| compound | space group | system | theory | slip vector magnitude [Å] |
|---|---|---|---|---|
| titanium dioxide (TiO2) | P4_2/mnm | slip on (110) with slip vector [001], between atomic planes 0.71 Å apart | r²SCAN | 2.953 |
| germanium (Ge) | Fd-3m | slip by 1/2[1-10] on the (111) plane, in the shuffle set, with 10×10²⁰ free electrons per cm³ | r²SCAN | 4.014 |
| silicon carbide (SiC) | P6_3mc | slip by 1/3[1-100] on the (0001) plane, 6H polytype, in the glide set, under 2% compressive biaxial strain in the plane | r²SCAN | 1.742 |
| aluminum arsenide (AlAs) | F-43m | slip by 1/2[1-10] on the (111) plane, in the shuffle set, with 2×10²⁰ free holes per cm³ | r²SCAN | 4.016 |
| trinickel silicide (Ni3Si) | Pm-3m | slip by 1/2[110] on the (001) plane, between atomic planes 1.73 Å apart | r²SCAN | 2.450 |
| AuCu3 | Pm-3m | slip by 1/2[110] on the (001) plane, between atomic planes 1.87 Å apart | r²SCAN | 2.640 |
| zinc sulfide (ZnS) | F-43m | slip by 1/2[110] on the (001) plane, between atomic planes 1.35 Å apart | r²SCAN | 3.812 |
| platinum (Pt) | Fm-3m | slip by 1/6[11-2] on the (111) plane | r²SCAN | 1.609 |
| NbSi2 | P6222 | slip by [0001] on (01-10), between atomic planes 0.66 Å apart | r²SCAN | 6.583 |
| aluminum (Al) | Fm-3m | slip by 1/6[11-2] on the (111) plane | r²SCAN | 1.631 |
| GaP | F-43m | slip by 1/2[110] on (001), between atomic planes 1.36 Å apart | r²SCAN | 3.855 |
| hafnium (Hf) | P6_3/mmc | slip by 1/3[1-100] on the (0001) plane, under 2% compressive biaxial strain in the plane | r²SCAN | 1.810 |